- clean RuAl(110), surface Al atom (bonded to 6 Ru and 4 Al, and to Cl of the adsorbate; 0.1 Å below the adsorbate-free surface's top heavy atom; one of 2 alike) beside reacted InCl3 (split into ClIn (on Ru) and 2 × Cl (on Al and Ru)), adsorption density 1.00 nm⁻²: PBEsol ΔSCF on r2SCAN+rVV10 geometries (remark: its lab check passed, but had no case like this; other products may be lower) core-level Al 2p3/2 binding-energy shift (relative to the substrate's own line) 0.64 eV
- clean α-Al2O3(0001), surface Al atom (bonded to 3 O, and to O of the adsorbate; 0.3 Å above the adsorbate-free surface's top heavy atom) beside intact adsorbed MeOH, adsorption density 0.73 nm⁻²: PBEsol ΔSCF on r2SCAN+rVV10 geometries core-level Al 2p3/2 binding-energy shift (relative to the substrate's own line) 0.05 eV
- bare NiAl(110), surface Al atom (bonded to 6 Ni and 3 Al, and to N of the adsorbate; 0.1 Å above the adsorbate-free surface's top heavy atom) beside intact adsorbed benzotriazole, coverage 1.08 per nm²: PBEsol ΔSCF on r2SCAN+rVV10 geometries (remark: its lab check passed, but had no case like this) core-level Al 2p3/2 binding-energy shift (relative to the substrate's own line) 0.38 eV
- clean AlN(10-10), surface Al atom (bonded to 3 N, and to O of the adsorbate; level with the adsorbate-free surface's top heavy atom) beside intact adsorbed acetic acid, adsorption density 1.08 nm⁻²: r2SCAN ΔSCF on r2SCAN+rVV10 geometries (remark: its lab check passed, but had no case like this; at best metastable, as a reacted form is lower) core-level Al 2p3/2 binding-energy shift (relative to the substrate's own line) 0.54 eV, initial-state part of the Al 2p3/2 shift (relative to the substrate's own line) 0.23 eV, final-state (screening) part of the Al 2p3/2 shift (relative to the substrate's own line) 0.31 eV
- α-cristobalite SiO2 (101) with silanol number α_OH = 4.9 nm⁻² (single silanols), Al atom (in AlClHO; bonded to O and Cl, and to 2 O of the surface) of the adsorbed product of the step O-AlCl2* + H2O → O-AlCl(OH)* + HCl (earlier: AlCl3 monomer binds at O-H and loses Cl as HCl), adsorption density 0.61 nm⁻²: PBEsol ΔSCF on r2SCAN+rVV10 geometries (remark: not checked against measurements; the product may have lower forms) core-level Al 2p3/2 binding-energy shift (relative to Al bonded to 3 Cl in gaseous AlCl3) -1.90 eV